1. gaseous Mo(O)HCl, name: chlorohydridooxomolybdenum: ωB97M-V//ωB97X-D3(BJ) (remark: the singlet is spin-contaminated, so the true gap is probably about twice this) S–T gap E_singlet − E_triplet (without ZPVE) 0.33 eV
2. N on O's site in amorphous InGaZnO4, charge 0, with N bonded to Zn at 1.95 Å, Ga at 1.99 Å, Ga at 2.03 Å: r2SCAN (remark: a learned potential made the glass) atoms-in-molecules (AIM) charge on that nitrogen atom -1.14 e
3. HfO2:Sr (Pca2₁, 6.25% cation-site substitution, 3.12% of O sites vacant for charge balance), (001) film at 0% biaxial strain, one quasi-random Hf30Sr2O62 cell, single domain, axis 1 the long one and 3 along the polarization as counted from fluorite: r2SCAN+rVV10 (remark: not checked against measurements) second-order elastic constant C11 367 GPa, second-order elastic constant C22 358 GPa, second-order elastic constant C33 364 GPa, second-order elastic constant C23 118 GPa, second-order elastic constant C13 113 GPa, second-order elastic constant C12 140 GPa
4. interstitial O at the asymmetric 48.9° Σ51 (1 -4 0)/(-10 -2 7) grain boundary in bcc Mo, site ranked 89 of 121 from the most stable by a learned potential, 0.81 solute atoms per nm²: LAK + Landauer transport (remark: the same calculation in r2SCAN missed its lab check on pure metals' clean boundaries) ΔγGB (specific resistance change from the clean GB) 0.030 fΩ m², specific resistance 1.10 fΩ m², average electron reflection coefficient, incident from the (1 -4 0) grain 57.2 %, average electron reflection coefficient, incident from the (-10 -2 7) grain 55.1 %, Landauer conductance divided by cross-sectional area 0.5122 ×10¹⁵ S/m²
5. Ga-substituted 3C-SiC (F-43m) at a doping level of 1.5×10²¹ atoms/cm³ (3.12% of Si lattice positions), periodic array of neutral dopants, at the undoped r2SCAN lattice, no spin-orbit coupling: TASK on r2SCAN geometries (remark: not checked against measurements) free-hole count per dopant 1
6. SiH3(NMe2) adsorbed on α-quartz SiO2(0001) with 9.7 geminal silanols per nm², coverage 0.70 per nm², intact: CCSD(T)-corrected RPA+rSE//r2SCAN+rVV10 (remark: not checked against measurements) adsorption energy, defined as E(adsorbate/surface) − E(surface) − E(free adsorbate) -0.48 eV
7. amorphous Al2O3 with no terminating surface groups, reaction Ru(EtCp)2 → Ru(EtCp)* + EtCp* (Ru(EtCp)2 = bis(ethylcyclopentadienyl)ruthenium), 1.11 nm² cell: rev-vdW-DF2//r2SCAN+rVV10 (remark: r2SCAN+rVV10 missed its lab check on barriers; one patch of a glass that a learned potential made; the saddle covers only part of the step) apparent barrier (transition state vs. separated reactants) 0.70 eV
8. TS for O penetration into the Ni/Si-terminated NiSi(111) surface, axes b < a < c, 1.3 O atoms/nm², between its most stable site up to 2.15 Å deep and that 2.15 to 4.3 Å deep: rev-vdW-DF2 (remark: the saddle leads to a state with a displaced host atom) signed vertical distance of O above the clean slab's top atoms -2.33 angstrom, d_min(O–Si) 1.76 angstrom, d_min(O–Ni) 1.97 angstrom, q_Bader(O) -1.53 e
9. the gas-phase reaction SbPhCl2 → SbCl2 + Ph: ωB97M-V//PBE0-D3(BJ) (remark: not checked against measurements) bond dissociation enthalpy at 298 K 284.0 kJ/mol, Gibbs free energy of reaction at 298 K and 1 bar 231 kJ/mol, Gibbs free energy of reaction at 500 K and 1 bar 193 kJ/mol, Gibbs free energy of reaction at 700 K and 1 bar 156 kJ/mol
10. amorphous silicon nitride with excess silicon and 13 at.% incorporated H (SiN:H, simulated as Si52N56H16), reaction Si-H + HF → Si-F + H2 of one molecule with one Si-H bond, at one 1.48 Å bond picked as typical, with the attacked Si bonded to 1 H and 3 N, and the leaving H to 1 Si: r2SCAN on r2SCAN+rVV10 geometries (remark: the same calculation in r2SCAN+rVV10 missed its lab check on reaction energies; the glass is a bond-switching model) energy of reaction (referenced to the free gas and pristine glass, with the byproduct desorbed to the gas phase, negative when favorable) -1.47 eV
11. polar orthorhombic (Pca21) ZrO2 with In on 12.5% of the cation sites and Nb on 12.5% of the cation sites, stress-free, one quasi-random Zr24In4Nb4O64 cell: r2SCAN+rVV10 (remark: not checked against measurements) lattice constant a 5.272 angstrom, unit-cell edge b 5.041 angstrom, unit-cell edge c 5.079 angstrom
12. vacuum-separated HfO2 (-101) slab containing 8 cation layers and constructed from the monoclinic structure (space group P21/c), with 1 × (O replaced by NH) on each face per 35 Å² cell: r2SCAN+rVV10 (remark: not checked against measurements; sensitive to the arrangement of H; the k-mesh can miss a band edge) χ (bulk CBM, two-surface average) 1.85 eV
13. single Y atom on freestanding monolayer h-BN with a divacancy, at the transition state for passing through: r2SCAN+rVV10 E_def of the sheet 2.55 eV
14. Fe diffusion along the Σ5 (310)[001] symmetric tilt grain boundary in fcc Cu: r2SCAN (remark: this method missed its lab check) relative energy of substitutional Fe, referenced to the most stable Fe state there 0.00 eV, ΔE(Fe_Cu–V_Cu) vs. the lowest-energy Fe configuration there 0.69 eV, relative energy of the Fe interstitial or interstitialcy, referenced to the most stable Fe state there 0.30 eV
15. substrate-free ZrO2 film with a thickness of 6 cation layers, cut parallel to the (001) plane of the polar Pca21 crystal, polar axis c, 1×2 cell, with 2 × (OH⁻ added on the positive face and H⁺ added on the negative face), doped with 1 Sr for Zr and 1 O vacancy per 53 Å² cell, dopants in the outermost cation layer at the polarization's positive face: r2SCAN+rVV10 (remark: this method missed its lab check) segregation energy from the film's middle (negative if favorable) -1.376 eV per Sr
16. gaseous VI3⁻, anion of: vanadium triiodide: ωB97M-V//ωB97X-D3(BJ) multiplicity of the most stable spin state 4
17. β-Si3N4(0001) surface with NH2 and NH densities of 6.0 and 6.0 per nm², after 4.0 HCl per nm² were adsorbed, 1.50 nm² cell: r2SCAN+rVV10 ⟨q_Bader⟩, added H, CN_N = 1 0.47 e, mean length of the H-N bonds formed by added H with N coordination number 1 1.042 angstrom
18. diamond cubic Si in Fd-3m, As on Si's site next to interstitial F, charge +1, spin 1/2, about Cs symmetry, nucleus: Si with 1 F at 1.84 Å, 2 Si at 2.32 Å and 1 As at 2.40 Å, with the most spin: HSE06 (remark: this charge is never the stable one; probably depends on the cell's size; the isotropic part lacks core polarization) A_iso(²⁹Si) -163 MHz, anisotropic ²⁹Si hyperfine constant b (A∥ = a + 2b) -25.1 MHz
19. surface reaction Al(CH3CH(CH2)CH3)3F(ads) → Al(CH3CH(CH2)CH3)2F(ads) + CH3CH(CH2)CH3(ads) on aluminum-terminated Al3Ta(110): r2SCAN+rVV10//rev-vdW-DF2 (remark: this method puts whole depositions too far uphill) energy of reaction with all species adsorbed separately -0.44 eV
20. amorphous TiO2 with 4.1 OH per nm², H2O adsorbed on a full inhibitor layer of butanethiol (bound by BuSH + OH* → C4H9S* + H2O; 2.7 per nm²), 1.46 nm² cell: r2SCAN+rVV10 (remark: one patch of a glass that a learned potential made) μ_cell(after adsorption) − μ_cell(before adsorption), positive for the positive end outward 0.20 e Å, ΔZPE for adsorption 0.10 eV, harmonic ΔS of adsorption at 250 °C and 1 bar -141 J/(mol K)
21. one Mo atom on free-standing monolayer 1H-MoSe2 with one Mo vacancy, at the transition state for passing through: r2SCAN+rVV10 out-of-plane distance from the center plane of the sheet 2.19 angstrom, q_Bader(Mo) 1.00 e, Hirshfeld atomic spin moment, Mo 2.45 Bohr magnetons, N↑ − N↓ 0 Bohr magnetons, r_min(Mo–Se) 2.37 angstrom, E_def of the sheet 0.98 eV
22. the aqueous cleavage of the Ge-N bond of Ge(OH)3-NHGe(OH)3 (a cluster model of the oxidised surface of a nitride of Ge) by HF with H3O⁺, 3 further explicit waters, etchant at 1 mol/L, its parts already together, associative path: ωB97M-V/C-PCM//B3LYP-D4 (remark: this method missed its lab check; the change with temperature is unreliable) common logarithm of the transition-state theory (TST) rate per bond per second with 1 molar pre-associated etchant at 80 °C 7.2
23. a-Al2SiO5, reaction Al-O + H2O → Al-OH + H-O of one molecule with one Al-O bond, at one 1.92 Å bond picked for a low transition state, with the attacked Al bonded to 5 O, and the leaving O to 3 Al at angles of 124° and 127° to the bond: PBE0-D3(BJ) on r2SCAN+rVV10 geometries (remark: barely checked against measurements; a learned potential made the glass; probably about 0.2 eV too low, to judge by coupled cluster on molecules; the search is unsure in glasses with a metal; a higher saddle may lie on the way) barrier height ΔE‡ relative to the infinitely separated molecule and glass -1.13 eV, reaction barrier measured from the molecule's most stable state beside the bond 0.50 eV
24. gas-phase reaction AlH(N(CH3)2)2 → AlH2(N(CH3)2) + CH3NCH2: ωB97M-V//PBE0-D3(BJ) (remark: this method missed its lab check on main-group barriers) enthalpy of activation at 298 K for a single step 178.7 kJ/mol
25. Si vacancy near the interface of SiO2 on 4H-SiC(11-20), 2.3 Å into the 4H-SiC from interface 1: TASK (remark: one site in one model; the defect moves or rebonds away from this site; a broken-symmetry spin state; the same calculation in HSE06 missed its lab check) (+1/0) charge transition level above the VBM of 4H-SiC 1.69 eV, (0/-1) charge transition level above the VBM of 4H-SiC 2.21 eV
26. 4H-silicon carbide, N substituting for C paired with Cl substituting for C (NC–ClC), 4H polytype, charge 0, C1 symmetry, atom: the defect's N, with 3 Si as neighbours: r2SCAN (remark: the structure may be metastable in r2SCAN) highest single-atom vibrational wavenumber with all other atoms frozen 794 1/cm, second-highest vibrational wavenumber from the single-atom partial Hessian (all other atoms frozen) 786 1/cm, Einstein-oscillator wavenumber ν̃_E for one atom vibrating along its axis of smallest force constant in an otherwise rigid lattice 361 1/cm
27. hydroxylated m-ZrO2(-111) with 4.5 bridging OH/nm², reaction O-H* + MoOCl4 → O-MoOCl3* + HCl, 1.33 nm² cell: rev-vdW-DF2//r2SCAN+rVV10 (remark: r2SCAN+rVV10 missed its lab check on barriers; a lower path may exist) apparent barrier (transition state vs. separated reactants) -1.60 eV
28. V_O near the SiO2/Si(001) interface, 0.0 Å into the Si from interface 1, total charge 0, reaction: Si-Si + HF → Si-F + H-Si: r2SCAN+rVV10 (remark: one path at one site in one model; an end point may not be fully relaxed; more than one step, with one saddle converged; the path dips below its start; the reactants have a lower arrangement; not checked against measurements) forward activation energy 1.41 eV
29. the gas-phase dissociative ionization e⁻ + InEt → In⁺ + C2H5 + 2 e⁻: PBE0-D3(BJ)//ωB97X-D3(BJ) (remark: not checked against measurements) thermodynamic threshold (T = 0 K) 7.67 eV
30. (Gd, Ta) co-doped monoclinic Hf0.5Zr0.5O2 (P21/c) with 3.12% Gd and 3.12% Ta on the cation sites, stress-free, one quasi-random Hf15Zr15GdTaO64 cell: r2SCAN+rVV10 effective coordination number of Gd 6.8, average bond length lav of Gd 2.277 angstrom, effective coordination number of Hf 6.7, average bond length lav of Hf 2.129 angstrom, effective coordination number of Zr 6.7, average bond length lav of Zr 2.141 angstrom
31. neutral Kr atom interacting with a second neutral Kr atom in vacuum, lowest electronic state found, relative to the separate atoms: scalar-relativistic r2SCAN (remark: this method missed its lab check on noble gases' repulsion below 80 eV) potential energy of interaction with the atoms 3.5 Å apart 0.033 eV, potential energy of interaction with the atoms 3.75 Å apart 0.003 eV
32. an isolated pair of neutral P and Ta atoms, lowest electronic state found, relative to the separate atoms: scalar-relativistic LDA (remark: not checked against measurements; lacks spin-orbit coupling, which matters here) potential energy of interaction with the atoms 0.9 Å apart 187.3 eV, potential energy of interaction with the atoms 1 Å apart 117.1 eV, potential energy of interaction with the atoms 1.1 Å apart 72.96 eV, potential energy of interaction with the atoms 1.2 Å apart 45.49 eV, potential energy of interaction with the atoms 1.3 Å apart 28.29 eV, potential energy of interaction with the atoms 1.4 Å apart 16.64 eV